crystal & space group & case & method & remark & surface energy [J/m²] \\
\hline
Sc2HfB6 & P6/mmm & (10-10) surface, 18.8 Å film & mBEEF & doubtful: it includes the strain energy of another functional's geometry & 3.1 \\
Fe$_{2}$Ge (10$\bar{1}$0) & #189 & 5.7 Å film & DFT (PBEsol) & - & 2.1 \\
Al$_{2}$GaP$_{3}$ (010) & #36 & 10.0 Å film & SevenNet-l3i5 (machine-learned potential) & - & 0.8 \\
Mo$_{3}$Ta$_{5}$ (010) & #12 & 8.0 Å film & DFT (PBEsol) & - & 3.4 \\
Ca4Mg & I4/m & (101) surface, 11.1 Å film & MEAM (force field) & - & 0.5 \\
Cu$_{3}$NiPt (110) & #44 & 6.3 Å film & SevenNet-0 (machine-learned potential) & - & 1.4 \\
SrCF (010) & #12 & 6.1 Å film & vdW-DF3-opt1 & doubtful: it includes the strain energy of another functional's geometry & 0.8 \\
SnRh$_{5}$ (010) & #65 & 5.8 Å film & N12 & doubtful: it includes the strain energy of another functional's geometry & 2.6 \\
YLaSbO$_{2}$ (100) & #107 & 3.9 Å film & DFT (r2SCAN) & - & 0.8 \\
SnCu$_{2}$Te$_{3}$ (010) & #44 & 19.3 Å film & DFT (PBEsol) & - & 0.3 \\
Pt$_{4}$Co (10$\bar{1}$1) & #166 & 4.7 Å film & PET-OMat-S (machine-learned potential) & - & 1.7 \\
Ag8Al & I4/mmm & (100) surface, 4.3 Å film & AM05 & doubtful: it includes the strain energy of another functional's geometry & 1.3 \\
Mo3Zn2N & P4132 & (001) surface, 10.1 Å film & SevenNet-0+D3(BJ) (machine-learned potential) & - & 2.8 \\
Cu$_{3}$Ag (100) & #129 & 8.2 Å film & DFT (PBEsol) & - & 1.6 \\
La2AuZnSi2 & P-6m2 & (11-20) surface, 4.3 Å film & DFT (PBEsol) & - & 1.3 \\
TiMnF$_{6}$ (001) & #225 & 7.9 Å film & HISS & doubtful: it includes the strain energy of another functional's geometry & 0.3 \\
Fe$_{2}$La$_{2}$P$_{2}$N (110) & #12 & 3.5 Å film & DFT (PBEsol) & - & 1.4 \\
Pb3Se2Te & P-3m1 & (11-20) surface, 8.8 Å film & DFT (r2SCAN) & - & 0.3 \\
Al$_{6}$CuNi$_{2}$Rh$_{3}$ (001) & #12 & 12.4 Å film & MACE-MPA-0 (machine-learned potential) & - & 1.5 \\
B$_{3}$N$_{2}$P (100) & #119 & 8.3 Å film & HISS & doubtful: it includes the strain energy of another functional's geometry & 1.2 \\
PdRuGeSi (010) & #31 & 11.3 Å film & BLYP & doubtful: it includes the strain energy of another functional's geometry & 1.3 \\
Cu$_{2}$CaAs$_{2}$ (11$\bar{2}$0) & #164 & 8.0 Å film & hybrid DFT (HSE06) & doubtful: it includes the strain energy of another functional's geometry & 0.7 \\
Mg2Pb3S3Se2 & R3m & (11-20) surface, 4.0 Å film & DFT (r2SCAN) & - & 0.2 \\
La$_{3}$PSe$_{2}$ (001) & #71 & 6.4 Å film & r²SCAN+SOC & - & 0.8 \\
Nb4SnC2P & P-6m2 & (11-20) surface, 4.9 Å film & DFT (r2SCAN) & - & 2.2 \\
CdTl$_{2}$GeS$_{4}$ (001) & #121 & 6.5 Å film & DFT (r2SCAN) & - & 0.8 \\
In$_{2}$Hf$_{5}$ (100) & #12 & 18.9 Å film & DFT (LDA) & doubtful: it includes the strain energy of another functional's geometry & 2.0 \\
orthorhombic LaYO3 & Pnma & (001) surface, 5.8 Å film & DFT (r2SCAN) & - & 1.2 \\
Co4ZnAl5 & P4/mmm & (110) surface, 6.0 Å film & MACE-MPA-0 (machine-learned potential) & - & 1.7 \\
ZnAuGe (110) & #216 & 6.4 Å film & optB88-vdW & doubtful: it includes the strain energy of another functional's geometry & 1.0 \\
double perovskite NiMnLa$_{2}$O$_{6}$ (010) & #14 & 8.1 Å film & HSEsol & doubtful: it includes the strain energy of another functional's geometry & 1.5 \\
CoBa$_{2}$B$_{2}$O$_{6}$ (100) & #12 & 4.2 Å film & hybrid DFT (HSE06) & not the ground state & 0.7 \\